Calculated properties

Within HSE06 hybrid DFT, wurtzite ZnO with Na on 8.33% of the cation sites and Sc on 8.33% of the cation sites (stress-free, one quasi-random Zn40Na4Sc4O48 cell) (remark: not checked against measurements) is found to have a low-frequency dielectric constant for E ⊥ c, clamped cell of 8.21 and an ε∥(0) for E ∥ c at fixed strain of 9.93.
An ordered monolayer of the thiol C10H5F17S (R-SH → RS* + H*, R = 1H,1H,2H,2H-perfluorodecyl, H* on a surface anion) on bare tetragonal SrTiO3(001), TiO2-ended was studied in BEEF-vdW on rev-vdW-DF2 geometries (remark: not checked against measurements; a small difference, which magnifies errors), where its ΔE_rxn per additional molecule for a coverage change from 1.65 to 2.20 nm⁻² (exothermic if negative) equals -0.9 eV and its ΔE_rxn per additional molecule for a coverage change from 2.20 to 3.30 nm⁻² (exothermic if negative) equals -1.6 eV.
Within harmonic transition-state theory on rev-vdW-DF2, the reaction CO* → C* + O* on Si-terminated tetragonal WSi2(112) precovered with 14.5 Si per nm² (1.24 nm² cell) (remark: this method missed its lab check on clean surfaces' barriers; the surface itself rearranges; the search may have missed a lower arrangement of the layer) is found to have a decadic logarithm of the forward rate coefficient in s⁻¹ at 200 °C of 9.7, a decadic logarithm of the forward rate coefficient in s⁻¹ at 300 °C of 10.3, a decadic logarithm of the forward rate coefficient in s⁻¹ at 400 °C of 10.7 and a common logarithm of the reaction probability per molecule striking the surface from the gas at 300 °C of 0.0.
Within r2SCAN+rVV10, a C atom (in C3H9Si; bonded to 3 H and Si; one of 3 alike) of reacted SiMe3F (split into C3H9Si (on O) and F (on Zr)) on pristine monoclinic ZrO₂(1̄11) (coverage 0.75 per nm²) (remark: other products may be lower) is found to have a carbon–hydrogen bond length of 1.09 angstrom, a carbon–silicon bond length of 1.87 angstrom and a perpendicular height above the outermost heavy atom of the adsorbate-free substrate of 1.9 angstrom.
Within transition-state theory on HSE06-D3(BJ) on r2SCAN+rVV10 geometries, one O atom on free-standing monolayer 1H-WSe₂ with a double Se vacancy spanning both faces at minimum separation (remark: not checked against measurements; bonds of the sheet break open; only between two bound sites, not for getting free; assumes that the spin changes freely; leaving the opening costs more; rough, by a factor of ten or more; no tunnelling) is found to have a lg(k_cross/s⁻¹) for the barrier through the sheet (from the landing site, 25 °C) of -11.7 and a lg(k_cross/s⁻¹) for the barrier through the sheet (from the landing site, 400 °C) of 2.2.
Within HSE06 hybrid DFT, an O vacancy near an interface of the HfO₂/SiO₂/Si(001) stack (2.8 Å into the amorphous HfO2 from interface 3, the second interface of SiO2 with HfO2, at a site bonded to 4 Hf) (remark: one site in one model; a metastable level; a nearby site is lower; a lower state of another sort isn't counted; this method missed its lab check) is found to have an Et − Ev (+1/0), Si of 0.33 eV, a trap depth below the Si conduction band, +1/0 transition of 0.79 eV, a (+1/0) charge transition level above the a-HfO₂ VBM of 3.56 eV, an E_CBM(a-HfO₂) − ε(+1/0) of 2.00 eV, a (+1/0) charge transition level above the a-SiO₂ VBM of 4.19 eV and an E_CBM(a-SiO₂) − ε(+1/0) of 3.28 eV.
Pt on Si's site next to interstitial C in diamond cubic Si (Fd-3m) (in its lowest form at each charge) was studied in DD-r2SCAN, where its min eig(Pij), elastic dipole tensor, q = -1, EF − E_VBM = 0 (positive for expansion) equals -10.2 eV, its P2 (principal elastic dipole components ordered P1 ≤ P2 ≤ P3, positive = expansive), q = -1, EF = E_VBM equals -6.3 eV and its largest principal value of the elastic dipole tensor in charge state -1 with the Fermi level at the VBM (positive for lattice expansion) equals 17.8 eV.
A Ti atom (in Cl3Ti; bonded to 3 Cl, and to 4 W of the surface) of the adsorbed product of the step TiCl4 → TiCl3* + Cl* on clean (110) surface of tungsten (coverage 0.88 per nm²) was studied in PBEsol ΔSCF on r2SCAN+rVV10 geometries (remark: not checked against measurements; the product may have lower forms; less sure for a transition metal in a compound), where its XPS chemical shift of Ti 2p3/2 vs. Ti bonded to 4 Cl in TiCl₄(g) (adsorbate-free surface work function added) equals -4.99 eV.
Within G0W0@ωB97X-D3(BJ)//ωB97X-D3(BJ), gaseous IrMeCl3 (name: trichloro(methyl)iridium) (remark: not checked against measurements) is found to have an ionisation energy of occupied level 1, counted from the highest, degenerate levels grouped of 9.4 eV, an ionisation energy of occupied level 2, counted from the highest, degenerate levels grouped of 9.8 eV, an ionisation energy of occupied level 3, counted from the highest, degenerate levels grouped of 10.1 eV, an ionisation energy of occupied level 4, counted from the highest, degenerate levels grouped of 11.3 eV, an ionisation energy of occupied level 5, counted from the highest, degenerate levels grouped of 11.6 eV and an ionisation energy of occupied level 6, counted from the highest, degenerate levels grouped of 12.0 eV.
Within ωB97M-V/SMD//B3LYP-D4, the second intermediate in the aqueous cleavage of the Si-Si bond of Si(SiH₃)F₂-SiH₃ (a cluster model of silicon) by F⁻ (4 further explicit waters, etchant at 1 mol/L, associative path; at this point: with the bond broken and a new group on the center) is found to have an intrinsic atomic orbital partial charge on the central silicon atom of 1.65 e and a leaving-silicon IAO charge of -0.28 e.
interstitial F in amorphous InGaZnO4 of low density (4.75 g/cm³) was studied in HSE06 (relaxed in HSE06) (remark: a learned potential made the glass; not checked against measurements; a lower hop is often missed; one hop doesn't show how mobile it is), where its σ_site of the lowest single-jump barrier for F migration, charge -1 equals 0.44 eV.
Within r2SCAN meta-GGA, an ordered alloy with Cd on 1 of 16 Mo sites in Mo (Im-3m) (neutral Mo15Cd cell of symmetry Pm-3m, in tension along [100], other stresses relaxed) is found to have an ε_trans (⊥ load, ⊥ [010]) at ε_axial = +12.5% of -3.7 %, an ε_trans (⊥ load, ⊥ [010]) at ε_axial = +13.8% of -4.2 % and an ε_trans (⊥ load, ⊥ [010]) at ε_axial = +15% of -4.7 %.
Within rev-vdW-DF2, the band of the bend of OH bonded to Hf and Si (one mode per cell) at the reacting site before the step O-HfI3* + H2O → O-HfI2(OH)* + HI (earlier: HfI4 binds at O-H and loses I as HI) on α-cristobalite SiO₂(101) surface with 4.9 single silanol groups per nm² (1.6 nm² cell) (remark: such values missed their lab check in r2SCAN+rVV10) is found to have a harmonic frequency of 1136 cm^-1.
Within DD-PBE0 on HSE06 geometries, Ag on Hf's site in HfZrO4 (Pc) (polar orthorhombic phase, Hf and Zr in alternate (001) planes, charge 0, spin 1/2, about C1 symmetry) is found to have an integrated spin density summed over all Ag sites of 0.04 electrons, an integrated spin density summed over all Hf sites of -0.01 electrons, an integrated spin density summed over all O sites of 0.98 electrons and an integrated spin density summed over all Zr sites of -0.02 electrons.
Within HISS, a nitrogen–vacancy defect pair (NO–VO) in m-hafnia (on the O site with 3 Hf neighbours at a mean 2.08 Å and the O site with 3 Hf neighbours at a mean 2.08 Å, net spin 1 μB at charge +2 and 0 μB at charge +1, in a metastable form at charge +1) (remark: one charge is never the lowest (negative U); such values missed their lab check) is found to have a vertical emission energy for recombination of a conduction band electron with the defect in charge state +2 of 2.74 eV and a vertical electron photoionization energy of the defect in charge state +1 of 5.35 eV.
a shorted parallel-plate capacitor made of (0001)-oriented WZ Al₀.₆₇Sc₀.₃₃N and (111)-oriented, titanium-terminated TiN electrodes (8 cation planes thick, ordered alloy with zigzag chains of the rarer cation, rock-salt TiN strained to fit the film, abrupt single-domain model, with 1/3 N removed and 1/3 O added for each outermost cation at its top interface, polarized toward the top interface) was studied in r2SCAN+rVV10 (remark: not checked against measurements; the electrode is strained by up to 5.6%; includes any change in the interface's reconstruction), where its ΔE relative to the stoichiometric interface, N₂ and O₂ references at 0 K, uncorrected equals -3.08 eV per N replaced.
The removal of one surface atom as SiCl4(g) on Si₀.₅Ge₀.₅(100)-p(2×2) buckled dimers + 6.5 Cl/nm² (adsorbed on the bare surface) (1.23 nm² cell) was studied in HSE06//r2SCAN+rVV10 (remark: not checked against measurements; an upper bound; one random arrangement of the alloy), where its removal energy of the most easily removed site found, with surface species providing any ligands equals 2.82 eV.
the surface reaction HCOOH_ads → COOH_ads + H_ads on Ru(0001) with 2.9 × 10¹⁴ cm⁻² of preadsorbed CH₂CHCH₂ (1.02 nm² cell) was studied in r2SCAN+rVV10//rev-vdW-DF2 (remark: the same calculation in rev-vdW-DF2 missed its lab check on clean surfaces' barriers; any barrier to entering the layer is left out), where its energy of the activated complex relative to the reactant in the gas phase equals -0.88 eV.
Within LC-ωPBE-D3(BJ)/SMD//B3LYP-D4, the aqueous cleavage of the Si-O bond of Si(C(CH3)3)(CH3)2-OSiH3 (a cluster model of a silylated oxide or low-k film) by OH⁻ (3 further explicit waters, etchant at 1 mol/L, associative path) (remark: this method missed its lab check) is found to have a ΔG‡ at 25 °C (maximum rise in G from the reactants or any prior minimum) of 100.5 kJ mol⁻¹ and a base-10 logarithm of the per-bond Eyring rate in s⁻¹ at 25 °C and an etchant concentration of 1 mol L⁻¹ of -4.8.
The reaction Sn-O + H2 → Sn-H + H-O of one molecule with one Sn-O bond in vitreous SnO₂ (at one 2.03 Å bond picked as typical, with the attacked Sn bonded to 6 O, and the leaving O to 3 Sn at angles of 107° and 127° to the bond, with the molecule beside it, before it reacts) was studied in r2SCAN+rVV10 (remark: a learned potential made the glass), where its net atomic charge on the attacked Sn (Bader) equals 2.52 e, its Bader charge on the leaving O atom equals -1.28 e, its Bader charge q of the attacking H from the incoming molecule equals 0.12 e and its q_Bader(transferred H) equals -0.11 e.
Within r2SCAN with HSE06 band edges, a platinum interstitial defect (Ptᵢ) in ferroelectric LN (#161) (remark: a lower state may be missing; spin-orbit coupling matters here, and is left out; less sure for a partly filled d or f shell; an unsure finite-size correction; the host's gap is unsure; the guest may have taken a host atom's site) is found to have a (5+/4+) defect level above the top of the valence band of 1.00 eV, a (5+/4+) defect level below the bottom of the conduction band of 4.03 eV, a (4+/2+) defect level above the top of the valence band of 3.25 eV and a (4+/2+) defect level below the bottom of the conduction band of 1.78 eV.
Within r2SCAN meta-GGA, a Ga atom (bonded to 4 O; 3.28 Å from the defect) at an O vacancy (charge 0; the missing O was bonded to 1 In, 1 Ga and 1 Zn; nearest metals Ga at 1.5 Å, In at 1.8 Å, Zn at 2.5 Å, Ga at 3.3 Å and Ga at 3.5 Å) in a-InGaZnO (In:Ga:Zn = 1:4:1) (remark: not checked against measurements; a learned potential made the glass; with the core hole its sign may differ) is found to have a Ga 1s binding energy shift in the initial-state approximation, relative to the Ga mean in the pristine film of -0.04 eV and an initial-state Ga 1s core-level shift (CLS) from the same atom's binding energy in the pristine structure of 0.08 eV.
Within HSE06 hybrid DFT, iodine replacing antimony (ISb) in cubic Al₈SbAs₇ (#216) (an ordered alloy) (remark: a further charge may be stable) is found to have a highest stable charge state of 2 e and a lowest charge state that is stable of 0.00 e.
Within PBEsol + harmonic transition-state theory on rescaled r2SCAN geometries and vibrations, interstitial sulfur diffusion in cubic trimolybdenum silicide (#223) (under 1 bar each of H2S and H2, as if the solution stayed dilute and no compound formed) (remark: not checked against measurements) is found to have a log10 P (permeability in atoms/m/s, T = 100 °C) of -58.7, a log10 P (permeability in atoms/m/s, T = 400 °C) of -23.5 and a log10 P (permeability in atoms/m/s, T = 800 °C) of -7.1.